formula & case & functional & remark & initial-state contribution to the O 1s binding energy shift from the average over O atoms in the defect-free film [eV] & initial-state O 1s core-level binding energy shift relative to the same atom in the defect-free structure [eV] \\
\hline
low-density non-crystalline InGaZnO$_4$ (mass density 5.53 g/cm³) & O atom (bonded to 2 In and 1 Ga; 3.71 Å from the defect) at interstitial H (charge -1; as a hydroxyl; nearest metals In at 2.5 Å, In at 2.7 Å, Zn at 2.7 Å, In at 2.7 Å and In at 2.9 Å) & DFT-r2SCAN & not checked against measurements; a learned potential made the glass; metals trap two of the electrons, and in HSE06 such forms are almost never as stable as charge +1; includes a lasting rearrangement of the glass; without the cell's charged background, about 0.2 eV higher per unit of positive charge; with the core hole its sign may differ & -0.46 & -0.18 \\